First-principles data

Calculations on the reaction CH3CH2OH* → CH2CH2OH* + H* on Mo(110) precovered with 10.7 F per nm² (1.12 nm² cell) with harmonic transition-state theory on r²SCAN+rVV10//rev-vdW-DF2 (remark: the same calculation in rev-vdW-DF2 missed its lab check on clean surfaces' barriers; the layer has a lower arrangement that the search missed; the layer rearranges into a higher form than its reference, and a lower one may exist) yield a log10 of the forward rate constant in s⁻¹ (200 °C) of 4.3, a log10 of the forward rate constant in s⁻¹ (300 °C) of 5.7, a log10 of the forward rate constant in s⁻¹ (400 °C) of 6.6 and a log10 of the backward rate constant in s⁻¹ (300 °C, per site at unit coverages) of 4.5.